DFT results

A dilute Cu solute in MoRu3 (space group P-6m2) was studied in r²SCAN (remark: it replaces Mo; with a chemical potential of 0.0 eV for the replaced atom), where its heat of solution from its element equals 0.01 eV.
the C2H20CuLi2N6O22P6(10-1) surface (space group P-1, No. 2) (outermost layer O (out of HNO2), subsurface O (out of HP2O3), H (out of HO), H, O (out of HO), H, HP2O2 (out of HP2O3), HNO (out of HNO2) and O, from the bulk band edges) was studied in HSE06, where its ionization potential equals 7.52 eV.
A Bi_Sr center in SrBiS2F (space group P4/nmm, No. 129) was studied in HSE06 (remark: further charges may be stable; By its imaginary polar vibration the perfect crystal would distort at 0 K, and these numbers are for the undistorted form), where its transition level above valence band (+1/0) equals 1.22 eV and its transition level below conduction band (+1/0) equals 0.00 eV.
Within r2SCAN+rVV10 with HSE06 band edges, an Y_Sr center in rock-salt SrSe (remark: further charges may be stable) is found to have a unpaired electrons (charge +1) of 0.00 and a unpaired electrons (charge 0) of 1.
Within r²SCAN, the (101) surface of Mn3Co (space group I4/mmm) (ending in Mn over Mn, Mn, Mn and Co) is found to have a work function of 3.94 eV.
the CoSbS(110) surface (space group P213, No. 198) (outermost layer CoSbS, subsurface Co) was studied in r²SCAN, where its work function equals 5.11 eV.
the Li2SnF6(001) surface (space group P42/mnm, No. 136) (outermost layer LiF2, subsurface SnF2, from the bulk band edges) was studied in r²SCAN, where its ionization potential equals 9.11 eV.
Within CCSD(T) embedded in RPA+, F_i migration in wurtzite BeO (1+ charge state) (remark: At the highest saddle the closed shell isn't the lowest electronic state; A doubles amplitude reaches 0.20, so one determinant may be a poor start; this method missed its lab check) is found to have a migration barrier (in all three dimensions) of 2.68 eV.
Interstitial S in Lu5GaS9 (space group P-1) (in the growth that favours it most) was studied in r2SCAN with HSE06 band edges (remark: further charges may be stable), where its formation energy with Fermi level in mid gap equals 1.15 eV.
The (10-1) surface plane of Gd(SO4)(OH) (space group P21/c, No. 14) (outermost layer O (out of O4H2), subsurface O (out of GdO), S, O, Gd (out of GdO), O, O3H2 (out of O4H2) and O, from the bulk band edges) was studied in r²SCAN, where its ionization potential equals 8.06 eV.
Within HSE06, the (201) surface of SrTa2O6 (space group Pnma) (ending in 2 O over SrO2, from the bulk band edges) is found to have an ionization potential of 7.21 eV.
Within r²SCAN, the Ba2RuH6(111) surface (space group Fm-3m, No. 225) (outermost layer Ba, subsurface 3 H) is found to have an outer atoms move out from slab middle (Ba) of -0.06 Å.
Within HSE06, the NbSbF10(010) surface (space group P-1, No. 2) (outermost layer F, subsurface F and F, from the bulk band edges) is found to have an electron affinity of 5.10 eV.
Within r²SCAN, a neutral Va_Zn center in LaZnSn (space group P63/mmc, No. 194) (Zn-rich) is found to have a unrelaxed formation energy of 1.29 eV.
Within r2SCAN with HSE06 band edges, a Li_i center in α-P3N5 (space group C2/c, No. 15) (in equilibrium with the phases into which the crystal would decompose) (remark: further charges may be stable) is found to have a formation energy with Fermi level at valence band top (charge +1) of -0.95 eV.
the Sr5Al2As6(010) surface (space group Pbam, No. 55) (outermost layer Sr, subsurface Sr and As, from the bulk band edges) was studied in HSE06, where its ionization potential equals 1.95 eV.